compound	space group	case	method	remark	result
SiO2 on 4H-SiC(0001) and (000-1)	-	added Si atom (bonded to 4 Si at 2.18 to 2.21 Å; 0.4 Å into the 4H-SiC from the interface at the C face (000-1) of 4H-SiC) at Si on C's site (charge 0; 0.4 Å into the 4H-SiC from the interface at the C face (000-1) of 4H-SiC) in a stack	PBEsol ΔSCF on HSE06 geometries	atoms' shifts narrowly missed their lab check; one small model of the interface; the frozen core made Si's shifts 12% too large in test molecules	shift in the silicon 2p core-electron binding energy from its mean inside the pristine 4H-SiC -2.34 eV; initial-state part of ΔE_B(Si 2p) w.r.t. the mean E_B of interior sites in 4H-SiC with the defect absent -2.20 eV; Si 2p CLS, final-state part (ref. mean line inside defect-free 4H-SiC) -0.14 eV
OH-terminated anatase TiO2(001) with 4.7 terminal OH groups per nm²	-	reaction O-Ti(OtBu)3* + H2O → O-Ti(OH)(OtBu)2* + tBuOH (co-reactant's ligand exchange; following O-H* + Ti(OtBu)4 → O-Ti(OtBu)3* + tBuOH; the grafted Ti is bonded to one O and one OH of the surface), 1.28 nm² cell	r2SCAN+rVV10	-	ZPE shift of the forward reaction barrier, from the adsorbed state -0.08 eV; change in the transition-state energy on including ZPE, versus separated reactants 0.03 eV; change in the pre-reaction adsorption energy on including ZPE 0.11 eV; ZPE(separated products) − ZPE(separated reactants) 0.06 eV
clean (111) surface of Cu2O	-	Si atom (in Cl2HSi; bonded to H and 2 Cl, and to O of the surface) of reacted SiHCl3 (split into Cl2HSi (on Cu and O) and Cl (on Cu)), coverage 0.81 per nm²	PBEsol ΔSCF on r2SCAN+rVV10 geometries	not checked against measurements; another termination may be more stable; the surface is metastable, as it has a lower form; includes a rearrangement of the slab; other products may be lower; less sure, as electrons probably drifted into a level that the hole pulls down	Si 2p3/2 BE relative to that of Si coordinated to H and 3 Cl in SiHCl3 vapor -1.50 eV
amorphous In-Ga-O with In:Ga = 2:1	-	O atom (bonded to 3 In and 1 Ga; 3.49 Å from the defect) at an O vacancy holding one H (charge +1; as H on metal; the missing O was bonded to 1 In and 2 Ga; nearest metals Ga at 1.8 Å, Ga at 2.0 Å, In at 2.6 Å, In at 3.3 Å and In at 3.3 Å)	LAK on r2SCAN geometries	such values missed their lab check; a learned potential made the glass	¹⁷O QCC (C_Q) -3.47 MHz
corundum (alumina)	-	Hf_{Al}-Hf_{Al} complex, charge 0, spin 1, about Ci symmetry, nucleus: Al with 6 O at 1.84 to 2.01 Å, 3.57 Å from the atom with the most spin, mean of 2 alike	HSE	the ground state is unsure; the isotropic part lacks core polarization	isotropic component of the aluminum-27 hyperfine interaction 6.45 MHz; axial part b of the aluminum-27 hyperfine interaction (A∥ = A_iso + 2b) 0.45 MHz
Ni(dmap)2 adsorbed on Ni/Si-terminated NiSi(111) precovered with 3.9 I per nm²	-	1.54 nm² cell, dmap: 1-dimethylamino-2-propoxide	rev-vdW-DF2	this method missed its lab check on clean surfaces; an adsorbed state may be short-lived	change in adsorbate binding energy from the clean surface (positive = weakened, negative = strengthened) 0.84 eV
Nb4N3	I4/mmm	Sn on N's site, the lowest of the inequivalent sites	PBEsol on r2SCAN geometries	not checked against measurements	dissolution energy of Sn with bulk Sn and N2 as reference states 9.91 eV
Zr(C2H5)Br3* → ZrBr3* + C2H5* on D0₂₃ ZrAl3(110) (Al-terminated)	-	-	RPBE//rev-vdW-DF2	this method puts whole depositions too far uphill	reaction energy relative to isolated adsorbed species, without coadsorbate interactions 0.09 eV
a-Al2O3 on a-In3GaZn2O8	-	Ga atom (bonded to 4 O at 1.80 to 1.91 Å; 2.5 Å from the defect's centre; 0.5 Å into the amorphous In3GaZn2O8 from the interface) at an O vacancy with added F (charge +1; 1.8 Å into the amorphous Al2O3 from the interface) in a stack	r2SCAN ΔSCF on HSE06 geometries	atoms' shifts narrowly missed their lab check; one small model of the interface; includes a wider rearrangement of the stack	defect-induced shift in the Ga 2p binding energy of the same atom 0.31 eV
gaseous Ta(NMe2)	-	name: (dimethylamido)tantalum	G0W0@ωB97X-D3(BJ)//ωB97X-D3(BJ)	not checked against measurements	E_B of occupied level 1 (numbered from the HOMO, degenerate levels grouped) 6.3 eV; E_B of occupied level 2 (numbered from the HOMO, degenerate levels grouped) 6.5 eV; E_B of occupied level 3 (numbered from the HOMO, degenerate levels grouped) 6.8 eV; E_B of occupied level 4 (numbered from the HOMO, degenerate levels grouped) 7.3 eV; E_B of occupied level 5 (numbered from the HOMO, degenerate levels grouped) 9.2 eV; E_B of occupied level 6 (numbered from the HOMO, degenerate levels grouped) 12.0 eV
half-reaction [TiF2(OH)2(H2O)2](aq) + H⁺(aq) + e⁻ ⇌ [TiF2(OH)(H2O)3](aq)	-	-	PBE0-D3(BJ)/SMD//B3LYP-D4 with 12 explicit outer waters	the method's mean absolute error on like measurements is 0.19 V	standard reduction potential E° versus the standard hydrogen electrode -0.10 V
Ge(100)-(2×1):H,OH with one of each on every dimer and all OH along the same edge of the row	-	C atom (in C5H2F6O2; bonded to 3 F and C; one of 2 alike) of reacted hexafluoroacetylacetone (enol) (turned into C5H3F6O3 (with OH from the slab, on Ge)), coverage 0.78 per nm²	r2SCAN on r2SCAN+rVV10 geometries	other products may be lower	net Bader charge of the carbon atom in the ground state 1.86 e; final-state Bader charge of C, including the core-hole charge 0.92 e; increase in the adsorbate's Bader electron population with the core hole (an overestimate of the charge transfer) 0.21; max–min spread in initial-state C 1s chemical shifts among like atoms 0.23 eV
β-Si3N4(0001) surface with 6.0 NH2 and 6.0 NH groups per nm²	-	etch step (*N)2(*NH)Si(NH2) + HBr(g) → (*N)2(*NH)SiBr + NH3(g) (HBr replacing NH2), 1.50 nm² cell	RPBE//r2SCAN+rVV10	r2SCAN+rVV10 missed its lab check on barriers; a higher saddle may lie on the way; the saddle covers only a later part of the step	activation barrier relative to the adsorbed state 1.94 eV
Mo on Al's site near the interface of amorphous Al2O3 on amorphous InGa3Zn2O8	-	0.0 Å into the amorphous InGa3Zn2O8 from interface 1, at a site bonded to 5 O	r²SCAN	one site in one model	effective correlation energy U_eff at charge state +2 1.08 eV
α-Ga2O3 (R-3c) with Si at 3.12% of the Ga positions and a dopant density of 1.3 × 10²¹ /cm³	-	periodic array of neutral dopants, at the undoped r2SCAN lattice, no spin-orbit coupling	r²SCAN	not checked against measurements	shift of the valence band maximum on doping, referenced to the host atomic cores -0.015 eV; Bloch character retained by the valence band edge 95 %; Si character of the VBM 0.0 %; doping-induced conduction band edge shift (aligned at the host cores) -0.075 eV; fraction of spectral weight preserved at the conduction band edge 99 %; Si-projected weight of the conduction-band edge 1.1 %
CH3CH2OH adsorbed on Ru(0001) precovered with 2.9 CH2CHCH2 per nm²	-	1.02 nm² cell	RPBE//rev-vdW-DF2	the same calculation in rev-vdW-DF2 missed its lab check on clean surfaces	E_ad (negative = bound) 0.32 eV
amorphous Si4O5N2	-	reaction Si-N + H2 → Si-H + H-N of one molecule with one Si-N bond, at one 1.84 Å bond picked for a low transition state and for a low product, with the attacked Si bonded to 3 O and 1 N, and the leaving N to 3 Si at angles of 110° and 142° to the bond	rev-vdW-DF2 on r2SCAN+rVV10 geometries	barely checked against measurements; a learned potential made the glass; probably about 0.2 eV too low, to judge by coupled cluster on molecules	E_TS (vs. free gas + empty glass) 1.37 eV; energy barrier relative to the most stable pre-reaction complex at the bond 0.98 eV
2H-tungsten diselenide	P6_3/mmc	Ta_{W}-V_{Se} complex, 2H polytype, at the measured lattice, charge -1, atom: Ta with 5 Se at 2.54 to 2.57 Å and 2 W at 3.09 Å, part of the defect	r2SCAN ΔSCF	such values missed their lab check, which had only other elements; the frozen core may make Ta's shifts 10 to 20% too large	Ta 4f binding energy minus that of tantalum substituting for tungsten in charge state -1 0.09 eV; initial-state term of ΔE_B(Ta 4f) (reference: Ta on the W site, defect charge -1) 0.13 eV; final-state contribution to the Ta 4f core-level shift relative to Ta on the W site in charge state -1 -0.04 eV
gas-phase reaction MoH2Cp2 + Si(OCH3)(OSiH3)3 → MoH2(CH3O)Cp + Si(OSiH3)3(cyclo[CHCHCHCHCH])	-	second reactant: a molecular model of a methoxy group; surface modeled: silica	ωB97X-D3(BJ)	-	S(TS) − S(separated reactants) at 298 K and 1 bar on the singlet spin surface -251.9 J/(mol K); ΔE_ZPE (singlet TS minus separated reactants) 6.1 kJ/mol
Ru-Al compound Ru2Al3	I4/mmm	vacancy-assisted Cr migration, on Al's site, paired with a vacancy of Al	optB86b-vdW on r2SCAN geometries	not checked against measurements; an upper bound; activation energies built on it missed their lab check	barrier to migration parallel to the (001) plane 0.83 eV; upper-bound activation energy for migration in three dimensions 3.62 eV; E_saddle,max (solute hops) − E_min (solute–vacancy pair) 0.83 eV
the aqueous equilibrium [V(H2O)6]³⁺ + C3H2O4²⁻ ⇌ [V(C3H2O4)(H2O)4]⁺ + 2 H2O	-	ligand, in any protonation state: malonate	LC-ωPBE-D3(BJ)/SMD//B3LYP-D4 with no outer waters	the same calculation in ωB97M-V/SMD missed its lab check; the method's mean absolute error on like measurements is 10.4 log units	log stability constant (log₁₀ K) at 25 °C 26.4
amorphous multicomponent oxide with In, Ga and Zn cations in a mole ratio of 10:1:1	-	Zn atom (bonded to 4 O; 3.60 Å from the defect) at an O vacancy holding one H (charge -1; as H on metal; the missing O was bonded to 4 In; nearest metals In at 2.0 Å, In at 2.5 Å, In at 2.5 Å, Ga at 2.7 Å and In at 3.2 Å)	r²SCAN	not checked against measurements; a learned potential made the glass; it may ionize in a larger cell; metals trap two of the electrons, and in HSE06 such forms are almost never as stable as charge +1; includes a lasting rearrangement of the glass; without the cell's charged background, about 0.2 eV higher per unit of positive charge; with the core hole its sign may differ	initial-state Zn 1s core-level binding energy shift relative to the Zn average in the defect-free film 0.31 eV; ΔE_B(Zn 1s, initial state) with respect to the same site in the defect-free cell -0.09 eV
B-niobium pentoxide	C2/c	vanadium incorporated on the Nb sublattice	r2SCAN with HSE06 band edges	less sure for a partly filled d or f shell; the host's gap is unsure; this method missed its lab check	acceptor level (0/-) above E_v 2.91 eV; acceptor level (0/-) below E_c 1.15 eV; double acceptor level (-/2-) above E_v 3.47 eV; double acceptor level (-/2-) below E_c 0.59 eV
bare (-111) surface of monoclinic ZrO2	-	intact adsorbed SiCl4, coverage 0.75 per nm²	r2SCAN on r2SCAN+rVV10 geometries	at best metastable, as a reacted form is lower	adsorption-induced vacuum level shift ΔE_vac (relative to the surface without adsorbate) 0.91 eV
zinc-blende InP	F-43m	Be on In's site next to S on P's site, in its lowest form at each charge	DD-r2SCAN	-	relaxation volume in charge state 0 -23.1 Å³; strain derivative of the formation energy in charge state 0 under tensile biaxial strain in the (001) plane 93 meV/%; minimum ∂E_form/∂ε over orientations, uniaxial tension along [110] with lateral relaxation, charge state 0 42 meV/%; rate of change of the formation energy with uniaxial-stress tensile strain along [110], q = 0, highest value over orientations 50 meV/%
the reaction Si3H8* → SiH3SiHSiH3* + H* on Si-terminated TaSi2(10-12) precovered with 7.9 CH3 per nm²	-	1.53 nm² cell	rev-vdW-DF2	the layer has a lower arrangement that the search missed; the saddle has no imaginary mode on a rigid slab; the surface itself rearranges; counts from the reactant's rearranged layer; the top may be too high, as its layer is in a higher form than the reactant's; the saddle is mainly another motion than the bond's breaking; further bonds break past the saddle	Si-H separation at the saddle point for the dissociating bond 1.75 Å; net charge on the adsorbate at the saddle point (Bader partitioning) -0.56 e; ΔZPE‡ (forward) 0.00 eV
tetragonal SrTiO3	I4/mcm	Os on Ti's site, charge -1, spin 1/2, about C4h symmetry, nucleus: Ti with 6 O at 1.85 to 2.02 Å, 3.87 Å from the atom with the most spin, mean of 2 alike	HSE	hardly checked against measurements for such a metal; some of the distortion may be the host's own	smallest-magnitude principal value of the ⁴⁷Ti hyperfine tensor -0.28 MHz; principal value of A(⁴⁷Ti) with the second-largest magnitude -0.75 MHz; principal value of A(⁴⁷Ti) with the largest magnitude -0.75 MHz; core spin-polarisation contribution to the ⁴⁷Ti Fermi contact term -1.31 MHz
alpha-quartz germanium dioxide	P3_121	Ti_{Ge}, charge +1, spin 1/2, about C1 symmetry, nucleus: Ti with 4 O at 1.76 to 1.99 Å, part of the defect, 1.99 Å from the atom with the most spin	HSE	transition-metal guests' couplings missed their lab check; a lower, rearranged state exists; much of the isotropic part may be the PAW potential's error; the orbital term is left out, and may be large	smallest-magnitude principal value of the ⁴⁷Ti hyperfine tensor 6.21 MHz; principal value of A(⁴⁷Ti) with the second-largest magnitude 6.74 MHz; principal value of A(⁴⁷Ti) with the largest magnitude 6.93 MHz; core spin-polarisation contribution to the ⁴⁷Ti Fermi contact term -2.13 MHz
rutile GeO2 (P42/mnm) doped with H on 1.04% of the O sites (7.5×10²⁰ cm⁻³)	-	periodic array of neutral dopants, at the undoped r2SCAN lattice, no spin-orbit coupling	r²SCAN	not checked against measurements	shift of the valence band maximum on doping, referenced to the host atomic cores -0.030 eV; Bloch character retained by the valence band edge 96 %; H character of the VBM 0.0 %; doping-induced conduction band edge shift (aligned at the host cores) 0.100 eV; fraction of spectral weight preserved at the conduction band edge 97 %; H-projected weight of the conduction-band edge 0.8 %
T-phase (P42/nmc) HfO2 (001) film with 6 layers of metal ions and vacuum on both sides	-	indexed on a 3.6 × 3.6 × 5.2 Å cell, with 4 H2O taken up on each face per 25 Å² cell	r2SCAN on r2SCAN+rVV10 geometries	not checked against measurements; it may have no barrier to the lower form; some molecules are loosely bound and turn easily; sensitive to the arrangement of H; only metastable	magnitude of the vacuum potential step across the slab 0.01 eV
reaction Al(EtCp)(CH3)2* → Al(EtCp)(CH3)* + CH3* on Al/Ru-terminated RuAl(110)	-	-	optB88-vdW//rev-vdW-DF2	this method puts whole depositions too far uphill; an adsorbate's ring lies on the surface, and has nearly left its metal	reaction energy relative to isolated adsorbed species, without coadsorbate interactions -0.10 eV
I* + NH3* → HI* + NH2* on Al-terminated NiAl(100)	-	-	harmonic transition-state theory on rev-vdW-DF2	this method missed its lab check on barriers; no saddle, and the path may rise further	log10 of the forward rate coefficient in s⁻¹ per surface site at 200 °C, for unit coverages of the reactants -6.1; log10 of the forward rate coefficient in s⁻¹ per surface site at 300 °C, for unit coverages of the reactants -2.6; log10 of the forward rate coefficient in s⁻¹ per surface site at 400 °C, for unit coverages of the reactants -0.1; log10 k_b (s⁻¹ per site, unit coverages) at 300 °C 8.8